First-principles data

r2SCAN+rVV10 predicts that NbVO4F2 [P3221] has a magnetic moment of 0.00 μ_B/atom.
r²SCAN gives YGe2N3 [P6322] a magnetic moment of 0.00 μ_B/atom.
r²SCAN predicts that NbMn4Al8 [I4/mmm] has a magnetic moment of 0.75 μ_B/atom.
r²SCAN predicts that RbTiCdAs2 [Pmmn] has a magnetic moment of 0.00 μ_B/atom.
r²SCAN gives TiAl3-type TaPt3 a magnetic moment of 0.00 μ_B/atom.
r²SCAN predicts that orthorhombic Ti3BC2 [Cmcm, no. 63] has a magnetic moment of 0.00 μ_B/atom.
r2SCAN+rVV10 predicts that tetragonal ScIn3S6 [P-4m2, no. 115] has a magnetic moment of 0.00 μ_B/atom.
r2SCAN+rVV10 predicts that BaHgSnTe4 [Fdd2] has a magnetic moment of 0.00 μ_B/atom.
r2SCAN+U predicts that BaMnCrO6 [P-3m1] (remark: the magnetic order is undecided) has a magnetic moment of 0.33 μ_B/atom.
r2SCAN+rVV10 predicts that orthorhombic BiGeRuO7 [C222_1, no. 20] has a magnetic moment of 0.00 μ_B/atom.
r2SCAN+rVV10 gives hexagonal TaMnFe3Ge [P6_3mc, no. 186] a magnetic moment of 1.46 μ_B/atom.
r²SCAN gives cubic Mg2CoH7 [Fm-3m, no. 225] a magnetic moment of 0.00 μ_B/atom.
r²SCAN gives monoclinic BaZnSb2O5 [C2/c, no. 15] a magnetic moment of 0.00 μ_B/atom.
r²SCAN predicts that triclinic Zn2InO4 [P-1, no. 2] has a magnetic moment of 0.00 μ_B/atom.
r2SCAN+rVV10 predicts that trigonal InIrTe [P3m1, no. 156] has a magnetic moment of 0.00 μ_B/atom.
r²SCAN gives tetragonal Y2TaO5 [P4_2/m, no. 84] a magnetic moment of 0.00 μ_B/atom.